| formula | case | functional | remark | result |
|---|---|---|---|---|
| hydroxylated anatase TiO2(001), with 4.7 terminal OH per nm², after replacing 0.8 OH per nm² by F | reaction OH(surface) + 1/2 F2(g) → F(surface) + 1/2 O2(g) + 1/2 H2(g), 1.28 nm² cell | HSE06//r²SCAN+rVV10 | not checked against measurements | coverage-averaged reaction energy, 0 → this coverage -0.77 eV |
| clean tungsten (110) surface | reaction WOCl4 → WOCl3* + Cl* at a full inhibitor layer of butanethiol (bound by BuSH → C4H9* + S* + ½ H2; 2.7 per nm²), cell footprint 1.48 nm² | optB88-vdW//r²SCAN+rVV10 | not checked against measurements; the inhibitors move aside, over an unknown barrier | reaction energy before product desorption, relative to the separated reactants -2.21 eV |
| CoAl(110) slab with Al/Co termination carrying adsorbed Al(N(CH3)2)2 | - | rev-vdW-DF2 | - | Bader charge on the adsorbate (net) 0.24 e; work function change upon adsorption at one adsorbate per 0.91 nm² -1.20 eV; highest harmonic vibrational frequency of the adsorbate 2975 cm⁻¹ |
| elementary step *SiClN(C(CH3)(NCH(CH3)2))(CH(CH3)2) → *SiCl + *iPr-amd on the Si termination of CoSi2(111) | iPr-amd: N,N'-diisopropylacetamidinate | r²SCAN+rVV10//rev-vdW-DF2 | the same calculation in rev-vdW-DF2 missed its lab check | energy barrier for the surface reaction from the adsorbed initial state 1.22 eV |